| crystal | symmetry | system | theory | theoretical band gap [eV] | experiment |
|---|---|---|---|---|---|
| rhombohedral NiCoY₂Se₆ | R-3 | - | DFT (PBEsol) | 0.00 | - |
| B2NP | R3m | +1.5% biaxial strain in the (10-10) plane | PBE0 | 1.59 | - |
| rhombohedral ordered Ga₁.₅In₀.₅S₃ | R3 | - | r2SCAN meta-GGA | 0.94 | - |
| orthorhombic ordered BeSe₀.₅S₀.₅ | Imma | - | HSE06+D3 | 3.97 | - |
| tetragonal Ga₂InYN₄ | I-4 | -1.2% biaxial strain parallel to (001) | HSE06 hybrid DFT | 2.52 | - |
| LaRu2Sb2 | I4/mmm | - | revTPSS | 0.00 | - |
| trigonal ZnS | P3m1 | - | HSE06 hybrid DFT | 3.41 | ZnS (zinc blende, F-43m): band gap = 3.7 eV |
| monoclinic Zn₅MgS₂Se₄ | Cm | uniaxial strain ∥ [001]: -1% | TASK | 3.26 | - |
| tetragonal ZrSc₂MgO | P4/mmm | - | HSE06 hybrid DFT | 0.00 | - |
| MgRuGa | Pmmm | - | optB88-vdW | 0.00 | - |
| cubic AlCo₇ | Fm-3m | uniaxial strain ∥ [001]: +1.5%, transverse dimensions constant | DFT (PBEsol) | 0.00 | - |
| tetragonal AlNiRuNb | I-4m2 | under 2 GPa | HSE06 hybrid DFT | 0.00 | - |